First-principles data

At the PBEsol level, La2PdCuGe2 (space group P-6m2) (remark: without LO-TO splitting) shows a highest optical phonon frequency at Γ of 233 1/cm.
According to SevenNet-l3i5 (machine-learned potential), MgZr3Ti2 (space group P4/mmm) (remark: without LO-TO splitting) has a highest optical phonon frequency at Γ of 236 1/cm.
At the PET-OMAD-S (machine-learned potential) level, rhombohedral Y4Zn3Sn (space group No. 166) (remark: without LO-TO splitting) shows a highest optical phonon frequency at Γ of 171 1/cm.
At the SevenNet-l3i5 (machine-learned potential) level, rhombohedral Au6CuSn12 (space group No. 148) (remark: without LO-TO splitting) shows a highest optical phonon frequency at Γ of 152 1/cm.
At the PET-OMat-S (machine-learned potential) level, monoclinic Ru2Co2NiSi10 (space group No. 12) (remark: without LO-TO splitting) shows a highest optical phonon frequency at Γ of 418 1/cm.
At the PBEsol level, monoclinic K2Li3Br5 (space group No. 12) (remark: without LO-TO splitting) shows a highest optical phonon frequency at Γ of 353 1/cm.
According to PBEsol, orthorhombic VMo2 (space group No. 63) (remark: without LO-TO splitting) has a highest optical phonon frequency at Γ of 289 1/cm.
At the PBEsol level, tetragonal Mg2Cd3Se2Te3 (space group No. 119) (remark: without LO-TO splitting) shows a highest optical phonon frequency at Γ of 290 1/cm.
According to PET-OMat-S (machine-learned potential), orthorhombic In4GaAs2Sb3 (space group No. 44) (remark: without LO-TO splitting) has a highest optical phonon frequency at Γ of 207 1/cm.
At the SevenNet-0 (machine-learned potential) level, monoclinic Li2NbO3 (space group No. 12) (remark: without LO-TO splitting) shows a highest optical phonon frequency at Γ of 630 1/cm.
At the PBEsol level, rhombohedral Ta4Mo3 (space group No. 166) (remark: without LO-TO splitting) shows a highest optical phonon frequency at Γ of 231 1/cm.
According to PBEsol, MgZn2P2 (space group P-3m1) (remark: without LO-TO splitting) has a highest optical phonon frequency at Γ of 296 1/cm.
According to rVV10, monoclinic Hf3PtS4Te4 (space group No. 10) (remark: without LO-TO splitting) has a highest optical phonon frequency at Γ of 338 1/cm.
At the MACE-MPA-0 (machine-learned potential) level, tetragonal V7Sn (space group No. 139) (remark: without LO-TO splitting) shows a highest optical phonon frequency at Γ of 257 1/cm.
At the PBEsol level, tetragonal Hf2Ga5 (space group No. 127) (remark: without LO-TO splitting) shows a highest optical phonon frequency at Γ of 229 1/cm.
According to PBEsol, rhombohedral Mg2InN (space group No. 166) (remark: without LO-TO splitting) has a highest optical phonon frequency at Γ of 487 1/cm.